DFT results

r2SCAN+rVV10 gives a top Ga atom (originally bonded to 3 F and 2 O) carrying 3 acac (the surface has 3 F fewer) on fluorinated β-Ga2O3(010), with 11.6 F per nm² (1.37 nm² cell) (remark: a state may be metastable; crowded by its periodic images; the surface is metastable, as it has a lower form) a Bader charge on Ga of 2.11 e, a total Bader charge of the ligands of -1.64 e, an outward shift of the Ga atom of 0.17 Å, a shortest Ga–surface bond length of 1.85 Å and a number of bonds still linking the Ga atom to the surface of 3. r2SCAN+rVV10 predicts that a top Ga atom (originally bonded to 5 F) carrying 1 HCOO (the surface has 1 F fewer) on fivefold site of GaF3(01-12) (simulation cell with a 2.01 nm² cross-section parallel to the surface) has a Bader charge on Ga of 2.22 e, a total Bader charge of the ligands of -0.62 e, an outward shift of the Ga atom of 0.20 Å, a shortest Ga–surface bond length of 1.88 Å and a number of bonds still linking the Ga atom to the surface of 5.